Computed values

V2PaFeO8 (space group Cm); r²SCAN+U; spontaneous magnetization 0.21 T
Ru5CrZr6 (space group Immm); r2SCAN meta-GGA; spontaneous magnetization 0.11 T; spin polarisation at the Fermi level -54 %
CsRb2Mo3F12 (space group R-3m); r²SCAN+U; spontaneous magnetization 0.31 T
GaNi15Si4 (space group P4/mmm); r2SCAN meta-GGA; spontaneous magnetization 0.097 T; spin polarisation at the Fermi level -70 %
VFeAs2 (space group Pmn21); r2SCAN meta-GGA; spontaneous magnetization 0.60 T; spin polarisation at the Fermi level -53 %
ZnCu3K2F12 (space group R-3m); r2SCAN meta-GGA; spontaneous magnetization 0.069 T; spin polarisation at the Fermi level 50 %
CaY2 (space group I4/mmm); r2SCAN meta-GGA; spontaneous magnetization 0.075 T; spin polarisation at the Fermi level -28 %
TaNpSrO6 (space group P-31c); r2SCAN meta-GGA; spontaneous magnetization 0.17 T
K4Tl3Br8 (space group C2/m); r²SCAN+rVV10; spontaneous magnetization 0.005 T; spin polarisation at the Fermi level -34 %
Sn2GaY3 (space group Pnma); r2SCAN meta-GGA; spontaneous magnetization 0.026 T; spin polarisation at the Fermi level 9 %
RuScSrO6 (space group P312); r2SCAN meta-GGA; spontaneous magnetization 0.091 T; spin polarisation at the Fermi level 100 %
Sn3La5S (space group P6_3/mcm); r2SCAN meta-GGA; spontaneous magnetization 0.037 T; spin polarisation at the Fermi level 53 %
RhBa6S2I3 (space group C2/m); r²SCAN+rVV10; spontaneous magnetization 0.046 T; spin polarisation at the Fermi level 22 %
Mn3GeN (space group I4/mcm); r2SCAN meta-GGA; spontaneous magnetization 0.60 T; spin polarisation at the Fermi level -24 % [experiment: saturation moment per atom 0.158 μB (T4 tetragonal, approximate, extrapolated to 0 K and infinite field)]
V4CaO8 (space group C2/m); r²SCAN+U; spontaneous magnetization 0.42 T; spin polarisation at the Fermi level 100 %
NpHgTl2Cl8 (space group P2/m); r²SCAN+rVV10; spontaneous magnetization 0.090 T
AmP (space group Fm-3m); r2SCAN meta-GGA; spontaneous magnetization 1.45 T; spin polarisation at the Fermi level 100 %
PdYCa (space group C2/m); r2SCAN meta-GGA; spontaneous magnetization 0.015 T; spin polarisation at the Fermi level -3 %
CrWTi (space group I4mm); r2SCAN meta-GGA; spontaneous magnetization 0.056 T; spin polarisation at the Fermi level -31 %
Pt2FeV (space group Pmmn); r2SCAN meta-GGA; spontaneous magnetization 0.33 T; spin polarisation at the Fermi level -3 %
CrPSe3 (space group Pnma); r²SCAN+rVV10; spontaneous magnetization 0.31 T
AlCo3Sc2 (space group P6_3/mmc); r2SCAN meta-GGA; spontaneous magnetization 0.49 T; spin polarisation at the Fermi level -49 %
Rb2NpPuS4 (space group P2/m); r²SCAN+rVV10; spontaneous magnetization 0.46 T
Ni2La3RaO8 (space group Amm2); r²SCAN+U; spontaneous magnetization 0.18 T